r2SCAN run on MnBeZn2S4 (I-42m), on the lattice of MgBeZn2S4 finished: threshold energy for strong absorption (10 per micrometer) = 3.974 eV, optical reflectance for 589 nm light = 18.15 %, real part of the complex refractive index at 589 nm = 2.484, imaginary part of the refractive index at 589 nm = 0.000, real part of the complex refractive index at 193 nm = 2.629, imaginary part of the refractive index at 193 nm = 1.502